{"compound": "P1 Sn1 Ti2", "space_group": "#194", "method": "PET-OMat-S (machine-learned potential)", "modulus of rigidity (Hill average) [GPa]": 50.01, "E_Hill [GPa]": 129.4, "elastic stiffness c11 [GPa]": 139.9, "elastic stiffness c12 [GPa]": 75.81, "elastic stiffness c13 [GPa]": 85.27, "elastic stiffness c33 [GPa]": 178.2}
{"compound": "Co1 Cu1 S2", "space_group": "#166", "method": "MACE-MPA-0 (machine-learned potential)", "modulus of rigidity (Hill average) [GPa]": 34.02, "E_Hill [GPa]": 89.52, "elastic stiffness c11 [GPa]": 101.7, "elastic stiffness c12 [GPa]": 38.09, "elastic stiffness c13 [GPa]": 61.32, "elastic stiffness c33 [GPa]": 306.2}
{"compound": "Li3 Nb1 S4", "space_group": "#215", "system": "on the lattice of Li3CrS4", "method": "BLYP", "modulus of rigidity (Hill average) [GPa]": 6.55, "E_Hill [GPa]": 16.74, "elastic stiffness c11 [GPa]": 32.78, "elastic stiffness c12 [GPa]": 2.41, "elastic stiffness c44 [GPa]": 3.43}
{"compound": "C1 N3 Ru2 Ta2", "space_group": "#12", "method": "MACE-MPA-0 (machine-learned potential)", "remark": "doubtful: it relaxed to a cell whose proportions differ from the given one's by over 8%", "modulus of rigidity (Hill average) [GPa]": 41.19, "E_Hill [GPa]": 116.9, "Poisson's ratio (Voigt–Reuss–Hill average)": 0.419, "speed of sound (longitudinal, polycrystalline) [km/s]": 4.953, "shear sound speed (polycrystalline) [km/s]": 1.851, "θ_D from the mean sound velocity [K]": 284.1}